DFT results

Formula	Space group	Theory	Volume per atom [Å³ per atom]
MnFePtNi intermetallic	#47	SevenNet-l3i5 (machine-learned potential)	12.7